We ran r2SCAN on orthorhombic Rh<sub>5</sub>IrZn<sub>6</sub> (#65) and found that its volume is 13.3 Å³ per atom. When tetragonal Fe<sub>2</sub>BiO (#141) is calculated with r2SCAN, the volume is 17.7 Å³ per atom. When monoclinic Pr<sub>2</sub>CrO<sub>6</sub> (#15) is calculated with r2SCAN, the volume is 13.8 Å³ per atom. When tetragonal BaFe<sub>2</sub>C<sub>2</sub> (#139) is calculated with r2SCAN, the volume is 14.2 Å³ per atom. We ran r2SCAN on orthorhombic LaAu<sub>4</sub>Ga (#63) and found that its volume is 20.5 Å³ per atom. When LiInHfBr6 (P-31c) is calculated with r²SCAN+rVV10, the volume is 31.5 Å³ per atom. When monoclinic Tl<sub>2</sub>BaMoBr<sub>8</sub> (#10) is calculated with r²SCAN+U+rVV10, the volume is 33.9 Å³ per atom. We ran r²SCAN+rVV10 on BaNiAs (Pnma) and found that its volume is 24.9 Å³ per atom. We ran r2SCAN on NiZn5 (Amm2) and found that its volume is 13.2 Å³ per atom. We ran r2SCAN on tetragonal V<sub>5</sub>Mo<sub>4</sub>Cr (#123) and found that its volume is 14.0 Å³ per atom. When tetragonal BaIrIn<sub>5</sub> (#123) is calculated with r2SCAN, the volume is 25.9 Å³ per atom. When monoclinic UY₂Cs₂Te₆ (C2/m, no. 12) is calculated with r²SCAN+rVV10, the volume is 41.8 Å³ per atom.